## aluminium phosphide, 2D sheet
PBE results
calculated band gap: 2.3 eV